[r²SCAN ΔSCF on r²SCAN+rVV10 geometries] α-cristobalite SiO2(101) with 4.9 single silanols per nm², C atom (in C4H13N2O3Si; bonded to 2 H, N and O) of the adsorbed product of the step O-SiH(NMe2)2* + O3 → O-SiH(NMe2)(NMeCH2-OOOH)* (earlier: SiH(NMe2)3 binds at O-H and loses NMe2 as HNMe2), coverage 0.61 per nm² (remark: not checked against measurements; the product may have lower forms): C 1s core-electron binding energy shift (ΔCEBE) from C attached to 3 H and one N in gaseous (Me2N)3SiH = 1.82 eV, initial-state contribution to ΔEB(C 1s), referenced to the C site with one N and 3 H neighbors in HSi[N(CH3)2]3(g) = 2.52 eV, screening contribution to the C 1s binding-energy shift relative to C bonded to 3 H and N in tris(dimethylamino)silane vapour = -0.70 eV